DFT results

* Mg2Ti5ReN8 (Immm), (110) face: r2SCAN surface energy 1.31 J/m2
* HgBe3Te4 (P-43m), (110) face: r2SCAN+rVV10 surface energy 0.42 J/m2
* CoCu2Ga7 (P4/mnc), (100) face, without spin polarization: r2SCAN surface energy 0.88 J/m2
* Lu2MnMo2O12 (Pbcn), (100) face: r2SCAN surface energy 0.41 J/m2
* Ca2MgCu2 (Immm), (100) surface: r2SCAN surface energy 0.74 J/m2
* Rh3Bi4 (C2/m), (001) face: r2SCAN surface energy 0.58 J/m2
* Ba4TiBi4 (C2/c), (001) surface: r2SCAN+rVV10 surface energy 0.56 J/m2
* MgCoGa2 (Pnma), (011) surface, no spin: r2SCAN surface energy 1.24 J/m2